{"compound": "In₂Ga₂SSe₃", "space_group": "P3m1", "method": "PBE+D3(BJ)", "cell parameter a [angstrom]": 3.851, "unit cell dimension c [angstrom]": 16.17, "mass density [g/cm³]": 5.100, "mean NN distance [angstrom]": 2.542}
{"compound": "Zn₃PSb", "space_group": "Pmm2", "system": "(001) in-plane biaxial strain of +1.2%", "method": "DFT (PBEsol)", "D(E) averaged from about 0.2 eV below to about 0.2 eV above EF [states/eV per atom]": 0.179, "avg. in-plane stress (+ = tension) [GPa]": 1.133}
{"compound": "wurtzite copper monochloride", "space_group": "P6₃mc", "system": "+1% biaxial (0001) strain at constant perpendicular cell length", "method": "GFN1-xTB (tight binding)", "lowest zone-centre optic mode frequency (negative when imaginary) [cm^-1]": 52.64}
{"compound": "BiO₂ (dibismuth tetroxide)", "space_group": "P4₂/mnm", "system": "Imma symmetry before relaxation", "method": "r²SCAN+rVV10", "D(E) averaged from about 0.4 eV below to about 0.4 eV above EF [states/eV per atom]": 0.337, "ΔE vs. fluorite phase [meV per atom]": -57.59}
{"compound": "Hf₃S₄Se₂", "space_group": "P3̄m1", "system": "(0001) in-plane biaxial strain of -1%", "method": "HSE06 hybrid DFT", "remark": "doubtful: the step to a band edge, which was taken from another method's bands, may not hold here", "theoretical bandgap energy [eV]": 0.58}
{"compound": "Ti3P-type Ta₃Si", "system": "uniaxially strained by -1.6% along [001]", "method": "r2SCAN meta-GGA", "average volume per atom [Å^3/atom]": 16.7}
{"compound": "K₂PdC₂", "space_group": "P3̄m1", "system": "(101̄0) in-plane biaxial strain of -1.5%", "method": "DFT (PBEsol)", "remark": "doubtful", "static dielectric constant κ": 11.9}
{"compound": "MgZnO₂", "space_group": "R3̄m", "method": "DFT (PBE)", "ΔE (vs. P4̄m2 phase) [meV per atom]": 28.94}
{"compound": "Li₂SbTaO₆", "space_group": "R3", "method": "DFT-LDA", "E_form [eV atom⁻¹]": -2.43}
{"compound": "stannite CZSiS", "method": "PBEsol+U", "effective mass of electrons [m_e]": 0.23}
{"compound": "Sn₂ZrNbO₆", "space_group": "Pmm2", "method": "MACE-MPA-0 (machine-learned potential)", "E_form [eV atom⁻¹]": -2.28}
{"compound": "LaBiFe₂O₆", "space_group": "R3", "system": "-4.5% biaxial (112̄0) strain at constant perpendicular cell length", "method": "DFT (PBE)", "maximum atom-resolved spin moment [μB]": 3.552, "E_strain [meV per atom]": 47.12, "avg. in-plane stress (+ = tension) [GPa]": -14.66}